First-principles data

HISS predicts that orthorhombic CaPd₃Au [Imma] has a density of states within about 0.4 eV of the Fermi level of 0.296 states/eV per atom. HSE06 hybrid DFT predicts that monoclinic MoRh₂ [P2₁/m] has a density of states within about 0.4 eV of the Fermi level of 0.566 states/eV per atom. DFT (PBEsol) predicts that Hf substituting for Mo in Mo3Ir [Pm-3n] (16.7% Hf) has a density of states within about 0.4 eV of the Fermi level of 0.994 states/eV per atom. SOGGA predicts that neutral Ni on the Sb site (NiSb) in tetragonal Sr₃Ni₄Sb₄ [I4̄2m] (33-atom simulation cell) has a density of states within about 0.4 eV of the Fermi level of 0.820 states/eV per atom. HSE06 hybrid DFT gives a Ca-on-Yb substitution (CaYb) in MgZn2-type YbOs₂ (1-in-12 replacement) a density of states within about 0.4 eV of the Fermi level of 0.893 states/eV per atom. DFT (PBEsol) gives a vanadium-on-Cr substitution in cubic CrIr₃ [Pm3̄m] (1-in-8 replacement) a density of states within about 0.4 eV of the Fermi level of 0.759 states/eV per atom, a spin polarisation near the Fermi level of 35.14 %, a net spin moment of the cell of 8.536 μB and a largest spin moment on one atom of 1.673 μB. r2SCAN meta-GGA gives Ti substituting for Co in fluorite-type CoSi2 [Fm-3m] (1 in 8) a density of states within about 0.4 eV of the Fermi level of 0.288 states/eV per atom. HSE06 hybrid DFT gives a neutral Mn-on-Mg antisite (next to 12 Mg) in Mg14YMn [P-6m2] (32-atom cell) a density of states within about 0.4 eV of the Fermi level of 0.419 states/eV per atom, a spin polarisation near the Fermi level of -7.88 %, a net spin moment of the cell of 14.02 μB and a largest spin moment on one atom of 4.664 μB. HSE06 hybrid DFT predicts that a neutral C vacancy in Nb2WCN2 [P-6m2] (24-atom cell) has a density of states within about 0.4 eV of the Fermi level of 0.269 states/eV per atom. OFR2 predicts that tetragonal TiMoAl₄ [I4̄m2] has a density of states within about 0.4 eV of the Fermi level of 0.625 states/eV per atom. WC gives a Ca-on-Ba substitution (CaBa) in hexagonal BaLaZn₄ [P6/mmm] (11.1% Ca-doped) a density of states within about 0.4 eV of the Fermi level of 0.747 states/eV per atom. optB88-vdW predicts that monoclinic Ir₃PtNi₄Si₈ [Pm] has a density of states within about 0.4 eV of the Fermi level of 0.249 states/eV per atom. optB88-vdW gives the neutral Te vacancy (VTe) (6-fold site) in orthorhombic TaTe₅ [Cmcm] (36-atom simulation cell) a density of states within about 0.4 eV of the Fermi level of 0.442 states/eV per atom. BEEF-vdW predicts that monoclinic Ca₃Cu₃Zn₈ [C2/m] has a density of states within about 0.4 eV of the Fermi level of 0.431 states/eV per atom. r2SCAN+SOC gives a Nb-on-Ir substitution (NbIr) in orthorhombic CuNiIrS₄ [Imma] (1-in-4 replacement) a density of states within about 0.4 eV of the Fermi level of 0.394 states/eV per atom. DFT (PBEsol) gives a neutral N interstitial in PdCu3 [P63/mmc] (24-atom cell) a density of states within about 0.4 eV of the Fermi level of 0.346 states/eV per atom. r2SCAN meta-GGA predicts that IrRuRh3Pt2 [Cm] has a density of states within about 0.4 eV of the Fermi level of 1.235 states/eV per atom, a shear modulus (Hill average) of 161.7 GPa, a Young's modulus (Hill average) of 411.3 GPa, an energy of mixing from Ru2Rh3Pt2 and Ir2Rh3Pt2 in the C2/m structure of -4.655 meV/atom, a Poisson's ratio (Hill average) of 0.272 and a longitudinal speed of sound in a polycrystal of 5.575 km/s. r2SCAN+SOC gives monoclinic MoReS₃Te [Pm] a density of states within about 0.4 eV of the Fermi level of 0.408 states/eV per atom. WC gives FeRuP2 [C2] a density of states within about 0.4 eV of the Fermi level of 0.593 states/eV per atom. BLYP predicts that cubic V₆IrRh [Pm3̄] has a density of states within about 0.4 eV of the Fermi level of 0.927 states/eV per atom. r2SCAN meta-GGA gives cubic NiCr₂S₄ [Fd3̄m] (remark: doubtful) a density of states within about 0.4 eV of the Fermi level of 0.440 states/eV per atom, a spin polarisation near the Fermi level of 75.45 % and a largest spin moment on one atom of 2.833 μB. Experimentally, NiCr2S4 (monoclinic, C2/m) has an ordered moment of 2 μB (for Cr, neutron diffraction). WC gives an As-on-O substitution (As_O) (2-fold site) in trigonal Ba₅V₅O₁₄ [P3̄m1] (1-in-14 replacement) a density of states within about 0.4 eV of the Fermi level of 0.290 states/eV per atom, a spin polarisation near the Fermi level of 70.62 %, a net spin moment of the cell of 5.972 μB and a largest spin moment on one atom of 1.933 μB. r2SCAN+rVV10 gives neutral Mo on the Se site (MoSe) (site 2 of 4) in hexagonal ordered TaW₀.₅Mo₀.₅Se₄ [P6̄m2] (36-atom simulation cell) a density of states within about 0.4 eV of the Fermi level of 0.437 states/eV per atom. HSE06 hybrid DFT predicts that a Ga-on-Zn substitution (GaZn) in trigonal ScCo₂ZnGe₂ [P3̄m1] (1-in-6 replacement) has a density of states within about 0.4 eV of the Fermi level of 0.419 states/eV per atom.